Computed values

Formula  System  Method  Remark  Result
freestanding (111)-oriented ZrO2 thin film 6 cation layers thick, cut from the ferroelectric orthorhombic Pca2_1 phase  polar axis ∥ c, 1×2 cell (92 Å²), per cell: 2 OH⁻ added on the (+) face, as many H⁺ on the (−) face, 2 mid-film Zr replaced by Y, 1 O vacancy  r2SCAN on r2SCAN+rVV10 geometries  not checked against measurements  ΔE_sol (host + bixbyite Y2O3 → doped host + monoclinic ZrO2) 0.515 eV per Y
unsupported (111) nanosheet comprising 6 cationic layers of m-Hf0.5Zr0.5O2 (P21/c)  alternating Hf and Zr layers, bare, 2 Y and 1 V_O per 49 Å² cell with Y substituted for Hf, dopants in the outermost cation layer  r2SCAN on r2SCAN+rVV10 geometries  not checked against measurements  ΔE_sol (host + bixbyite Y2O3 → doped host + monoclinic HfO2) -0.296 eV per Y; E_vac offset change vs. undoped film (dopant-side face − far face) -0.33 eV